First-principles data

Within LAK on r2SCAN geometries, an O vacancy holding one H (charge 0; as H on metal; the missing O was bonded to 2 Ga and 1 Zn; nearest metals Ga at 2.1 Å, Ga at 2.5 Å, Zn at 2.7 Å, Ga at 3.4 Å and In at 3.4 Å) in InGaZnO4 (amorphous, low density, 5.24 g/cm³) (remark: not checked against measurements; a learned potential made the glass; this form is never the stable one in HSE06) is found to have a standard deviation of the complete electron paramagnetic resonance line shape from hyperfine coupling to indium, gallium and hydrogen nuclei of 138.8 mT, a standard deviation of the complete electron paramagnetic resonance line shape from hyperfine coupling to all indium, gallium and hydrogen nuclei but the single largest contributor of 12.0 mT and a spin PR (fraction of the ~170-atom supercell) of 0.022.